Computed values

Within r²SCAN, Ti2Co3Ge [P63/mmc] is found to have a partial DOS of Ti 3d states at EF per eV and Ti atom of 0.96, a partial DOS of Co 3d states at EF per eV and Co atom of 0.94, a partial DOS of Ge 4s states at EF per eV and Ge atom of 0.017 and a partial DOS of Ge 4p states at EF per eV and Ge atom of 0.27.
Within r²SCAN, monoclinic Y4SbAsS2 [P2/m] is found to have a partial DOS of Y 4d states at EF per eV and Y atom of 0.55, a partial DOS of Sb 5s states at EF per eV and Sb atom of 0.002, a partial DOS of Sb 5p states at EF per eV and Sb atom of 0.12, a partial DOS of As 4s states at EF per eV and As atom of 0.004, a partial DOS of As 4p states at EF per eV and As atom of 0.088 and a partial DOS of S 3p states at EF per eV and S atom of 0.058.
cubic VCr3 [Fm-3m] was studied in r²SCAN, where its partial DOS of V 3d states at EF per eV and V atom equals 0.85 and its partial DOS of Cr 3d states at EF per eV and Cr atom equals 0.35.
cubic CaAu5 [F-43m] was studied in r²SCAN, where its partial DOS of Ca 3d states at EF per eV and Ca atom equals 0.16 and its partial DOS of Au 5d states at EF per eV and Au atom equals 0.063.